First-principles data

a-InGaZnO4 at a low density of 4.75 g/cm³, O atom (bonded to 1 In, 1 Ga and 1 Zn; 2.80 Å from the defect) at an O vacancy holding one H (charge -1; as H on metal; the missing O was bonded to 2 In and 1 Ga; nearest metals Ga at 1.9 Å, In at 2.0 Å, In at 3.1 Å, Zn at 3.1 Å and In at 3.8 Å) / HSE06 on r²SCAN geometries (remark: such values missed their lab check; a learned potential made the glass; it may ionize in a larger cell; metals trap two of the electrons, and in HSE06 such forms are almost never as stable as charge +1) / quadrupole coupling C_Q of ¹⁷O: 5.09 MHz
amorphous In-Ga-Zn oxide (In:Ga:Zn = 4:1:1), O atom (bonded to 2 In, 1 Ga and 1 Zn; 2.68 Å from the defect) at interstitial H (charge -1; as H on metal; nearest metals In at 1.8 Å, Zn at 2.1 Å, In at 2.6 Å, Zn at 2.8 Å and In at 3.0 Å) / DFT (r2SCAN) (remark: such values missed their lab check; a learned potential made the glass; usually not the lowest form at this charge) / quadrupole coupling C_Q of ¹⁷O: 2.81 MHz / field-gradient asymmetry η: 0.76